Simulation summary

(001) ThCr2Si2C surface (P4/mmm) | PBEsol | WF 2.8 eV
Cd2FeSbO6 (P21/c) | r2SCAN | net magnetization 0.0 Bohr magnetons per atom